Computed values

- initially bare monoclinic HfO$_{2}$ ($\bar{1}$11) surface at a HCl coverage of 10.7 nm⁻², periodic surface cell, 1.31 nm² in area: HSE06//r2SCAN+rVV10 (remark: a rebuilt layer, which a real surface needn't reach) change in the vacuum level from the unmodified surface, with potentials aligned deep in the slab 2.14 eV
- originally pristine α-quartz SiO$_{2}$(0001) siloxane surface that has adsorbed 1.4 HCl per square nanometer, periodic surface cell, 1.44 nm² in area: rev-vdW-DF2//r2SCAN+rVV10 (remark: a rebuilt layer, which a real surface needn't reach) change in the vacuum level from the unmodified surface, with potentials aligned deep in the slab -0.23 eV